Simulation summary

compound & symmetry & functional & result \\
\hline
Li3Ni2VO6 & C2/m & PBE+U & largest atomic spin magnetic moment 1.730 μB \\
Ba2SrZr3O9 & Cmmm & PBEsol & average volume per atom 14.4 Å³/atom \\